Calculated properties

Q: What does HSE12s give for NbCo3B2 (space group P6/mmm)?
A: The lowest zone-center optical phonon frequency (negative if imaginary) is 125.0 cm-1.

Task: estimate the PET-OMat-S (machine-learned potential) result for RuFe3Al4 (space group P4/mmm).
Answer: lowest zone-center optical phonon frequency (negative if imaginary) 113.6 cm-1

Task: estimate the PET-OMat-S (machine-learned potential) result for Ru3Pt5 (space group Cmmm).
Answer: lowest zone-center optical phonon frequency (negative if imaginary) 90.73 cm-1

Task: estimate the EAM (force field) result for TiNiCu2 (space group P4/nmm) (remark: doubtful: it relaxed to a cell whose proportions differ from the given one's by over 8%).
Answer: lowest zone-center optical phonon frequency (negative if imaginary) 91.85 cm-1